Computed values

compound  symmetry  system  method  remark  ΔE_sub [eV]
Zn6SeTe5  Pmm2  Al substituting for Zn (site 1 of 4), 1 in 12  DFT (r2SCAN)  doubtful  1.31
Co₂HfSi₂  I4/mmm, No. 139  Ge-for-Co substitution (GeCo), 1 in 10  BEEF-vdW  -  2.61
tetragonal perovskite SrHfO₃  -  vanadium-for-Sr substitution, 1 in 8  hybrid DFT (HSE06)  doubtful: the cell's symmetry or starting geometry may have kept it from a lower structure  3.49
Ba2GeSe4  P21/m  Sn substituting for Ge, 1 in 4  DFT (PBEsol)  -  0.10
Ta₄N₅  I4/m, No. 87  Fe-for-Ta substitution (FeTa), 1 in 16  DFT (PBEsol)  -  2.91
LaYCu₂O₂Te₂  P4mm, No. 99  I-for-Te substitution (ITe) (site 1 of 2), 1 in 8  PET-OMAD-S (machine-learned potential)  -  -0.07
InAl3P4  P-4m2  Pb substituting for In, 1 in 4  MACE-MPA-0 (machine-learned potential)  -  1.41
WMoGeSi₃  P4/mmm, No. 123  Ta-for-W substitution (TaW) (next to 2 Ge and 8 Si), 1 in 8  PET-OMat-S (machine-learned potential)  -  -0.39
TiNb₃C₂P₂  P3m1, No. 156  Bi-for-P substitution (BiP) (next to 3 Nb and 3 Ti), 1 in 8  DFT (r2SCAN)  -  3.50
AgCdInSe3  Cm  Na substituting for Cd, 1 in 6  DFT (PBEsol)  -  -0.09
W₅Al₂C₃  R-3m, No. 166  Mo-for-W substitution (MoW) (site 3 of 3), 1 in 20  r2SCAN+rVV10  doubtful: the cells may differ in a second way, such as a distortion that only some of them made, so their differences needn't come from the stated change  -0.88
BaAu₂Ga₂  P4/nmm, No. 129  Al-for-Ga substitution (AlGa) (4-fold site), 1 in 16  DFT (r2SCAN)  -  -0.04
LiBa5Nb4O15  R-3m  F substituting for O (site 1 of 3), 1 in 15  SevenNet-0 (machine-learned potential)  -  0.34
chalcopyrite CuGaSe2  I-42d  Ti substituting for Ga, 1 in 8  DFT (r2SCAN)  -  -0.73
Ag₃SiF₇  Cm, No. 8  Au-for-Ag substitution (AuAg) (3-fold site), 1 in 9  PET-OMat-S (machine-learned potential)  -  1.08
Hf₂ZrVN₄  R3m, No. 160  Sc-for-Hf substitution (Sc_Hf) (site 2 of 2), 1 in 8  PET-OMat-S (machine-learned potential)  doubtful: the cells may differ in a second way, such as a distortion that only some of them made, so their differences needn't come from the stated change  -0.68
Pb₃O₄  Pbam, No. 55  Br-for-O substitution (BrO) (3-fold site), 1 in 16  DFT (PBEsol)  -  2.03
V₄ZnGeC₂  P-6m2, No. 187  S-for-C substitution (S_C), 1 in 8  DFT-LDA  doubtful: it includes the strain energy of another functional's geometry  0.69
cubic double perovskite Sr₂AlTaO₆  -  As-for-O substitution (AsO), 1 in 24  hybrid DFT (HSE06)  doubtful: it includes the strain energy of another functional's geometry  9.74
Li₈Rh₄AlGa₃  P-43m, No. 215  Cd-for-Ga substitution (CdGa), 1 in 6  MACE-MPA-0 (machine-learned potential)  -  1.01
La₂PbTiO₆  R3, No. 146  Bi-for-Pb substitution (BiPb), 1 in 4  hybrid DFT (HSE06)  -  1.06
Pd₃Bi₂MnO₈  P-1, No. 2  Pb-for-Bi substitution (PbBi), 1 in 4  hybrid DFT (HSE06)  doubtful: it includes the strain energy of another functional's geometry  0.33
TiV₄W  F-43m, No. 216  Nb-for-W substitution (Nb_W), 1 in 4  BLYP  doubtful: it includes the strain energy of another functional's geometry  0.23
BaTiO₃  Amm2, No. 38  Ir-for-Ti substitution (IrTi), 1 in 6  MACE-MPA-0+D3(BJ) (machine-learned potential)  -  7.65